First-principles data

* WReS4 (Cm): r2SCAN+rVV10 density of states within about 0.2 eV of the Fermi level 0.409 states/eV per atom
* ZrIr3, (111) slab, roughly 9 Å in thickness, outermost Ir sites occupied by Cd: PBEsol density of states within about 0.2 eV of the Fermi level 0.529 states/eV per atom
* AlSb (Cmcm), (110) surface, 12.5 Å film: LDA density of states within about 0.2 eV of the Fermi level 0.447 states/eV per atom
* YAlSi (Cmcm), (100) surface, 6.0 Å film: r²SCAN density of states within about 0.2 eV of the Fermi level 0.459 states/eV per atom